monoclinic Ca2GeO4 in P2_1/c / r2SCAN meta-GGA / d_avg (Ca site to first-shell neighbours) 2.485 Å